Zr6FeTe2 (P-62m), +3% biaxial strain parallel to (0001), zero out-of-plane strain | PBE | density of states within about 0.2 eV of the Fermi energy 0.763 states/eV per atom | E_strain 29.88 meV atom⁻¹ | mean in-plane stress σ_∥ (positive = tensile) 7.101 GPa
Mo3Co (Pm-3n) | PBEsol (remark: doubtful) | density of states within about 0.2 eV of the Fermi energy 1.139 states/eV per atom
Cr3RuCN3 (P3m1), at the lattice parameters of Mo3RuCN3 | PBEsol | density of states within about 0.2 eV of the Fermi energy 0.676 states/eV per atom | spin polarisation of the electronic states near the Fermi level 10.98 % | maximum spin magnetic moment on a single atom 1.548 μ_B
simple cubic Sb | WC+SOC (remark: doubtful) | density of states within about 0.2 eV of the Fermi energy 0.528 states/eV per atom
LaB2 (P6/mmm), +1.5% (11-20) biaxial strain | PBEsol | density of states within about 0.2 eV of the Fermi energy 0.588 states/eV per atom | avg. Fermi velocity v_F 5.238 10⁵ m/s | mean in-plane stress σ_∥ (positive = tensile) 2.336 GPa
WNi4 (I4/m) | WC | density of states within about 0.2 eV of the Fermi energy 0.904 states/eV per atom
Ti2CrFe (P4/mmm), at the lattice parameters of V2CrFe | PBE | density of states within about 0.2 eV of the Fermi energy 0.900 states/eV per atom | avg. Fermi velocity v_F 4.033 10⁵ m/s
SrZrNi4P4 (C2/m) | optB86b-vdW | density of states within about 0.2 eV of the Fermi energy 0.326 states/eV per atom